Computed values

formula, space group, theory, modulus of rigidity [GPa], Young's modulus [GPa]
Cs1 F12 H12 N3 Sn4, "P1, no. 1", r2SCAN, 5, 14